First-principles data

CH3CH2OH* dissociation to CH3CH2O* + H* on O/Mo(110) with 10.7 O atoms/nm², 1.12 nm² cell by r²SCAN+rVV10//rev-vdW-DF2 (remark: the same calculation in rev-vdW-DF2 missed its lab check on clean surfaces' barriers; the layer rearranges into a lower form than its reference; the layer has a lower arrangement that the search missed) => reverse E_a relative to isolated adsorbed products 2.04 eV
the reaction SiH3CH3* → SiH2CH3* + H* on Si-terminated MnP-type RhSi(011) (axes b < a < c) precovered with 4.4 PF3 per nm², 1.58 nm² cell by RPBE//rev-vdW-DF2 => reverse E_a relative to isolated adsorbed products 0.31 eV
cleavage of SiH3Cl* into SiH3* and Cl* on NiSi(111) with Ni/Si termination and 1.9 preadsorbed EtCp per nm², 1.54 nm² cell by rev-vdW-DF2 (remark: this method missed its lab check on clean surfaces' barriers) => reverse E_a relative to isolated adsorbed products 1.38 eV, energy of the activated complex relative to the reactant in the gas phase -0.38 eV
SiH2I2(ad) → SiHI2(ad) + H(ad) on RuSi(110) (CsCl prototype, Ru/Si-terminated) with PF3 precoverage 3.1 nm⁻², 0.97 nm² cell by RPBE//rev-vdW-DF2 => reverse E_a relative to isolated adsorbed products 1.01 eV, energy of the activated complex relative to the reactant in the gas phase 1.04 eV
Si2H6(ads) → SiH3SiH2(ads) + H(ads) on Me-amd-precovered (2.4 nm⁻²) Ru(10-15), 1.69 nm² cell, Me-amd: N,N'-dimethylacetamidinate by optB88-vdW//rev-vdW-DF2 (remark: the same calculation in rev-vdW-DF2 missed its lab check on clean surfaces' barriers; an adsorbate has partly split; an adsorbed state may be short-lived) => reverse E_a relative to isolated adsorbed products 0.61 eV
reaction HI* → H* + I* on Rh(111) precovered with 2.5 Me-amd per nm², 1.57 nm² cell, Me-amd: N,N'-dimethylacetamidinate by RPBE//rev-vdW-DF2 (remark: the saddle is mainly another motion than the bond's breaking) => reverse E_a relative to isolated adsorbed products 2.11 eV
the reaction SiH3CH3* → SiH2CH3* + H* on Si-terminated C54-TiSi2(111) precovered with 17.6 Ti per nm², 1.36 nm² cell by optB88-vdW//rev-vdW-DF2 (remark: the same calculation in rev-vdW-DF2 missed its lab check on clean surfaces' barriers; the program warned about an electronic state; an adsorbed state may be short-lived) => reverse E_a relative to isolated adsorbed products 0.82 eV